Simulation summary

## monoclinic HfO2 [P21/c, #14], niobium–indium complex (Nb_{Hf}–In_{Hf})
HSE06 results
binding energy (positive if they attract) (In_Hf(0) + Nb_Hf(+1) → In_Hf–Nb_Hf(+1)): 0.13 eV
binding energy (positive if they attract) (In_Hf(-1) + Nb_Hf(+1) → In_Hf–Nb_Hf(0)): 0.33 eV
binding energy (positive if they attract) (In_Hf(-1) + Nb_Hf(0) → In_Hf–Nb_Hf(-1)): 0.08 eV
binding energy (positive if they attract) (In_Hf(-1) + Nb_Hf(-1) → In_Hf–Nb_Hf(-2)): -0.22 eV

## monoclinic ZrO2, vacancy–fluorine complex (V_{Zr}–F_{O})
HSE06 results
remark: F_O–v_Zr can rearrange into a lower defect; v_Zr can rearrange into a lower defect
binding energy (positive if they attract) (Fermi level at mid-gap): 1.60 eV
binding energy (positive if they attract) (Fermi level at the conduction band's bottom): 1.47 eV

## corundum (Al2O3), copper–zinc complex (Cu_{i}–Zn_{Al})
HSE06 results
remark: Zn_Al–Cu_i can rearrange into a lower defect
binding energy (positive if they attract) (Fermi level at mid-gap): 0.76 eV
binding energy (positive if they attract) (between neutral defects): 7.45 eV

## quartz (SiO2) [P3221, #154], germanium–gallium complex (Ge_{Si}–Ga_{Si})
PBE0 results
binding energy (positive if they attract) (Ga_Si(0) + Ge_Si(0) → Ga_Si–Ge_Si(0)): 0.05 eV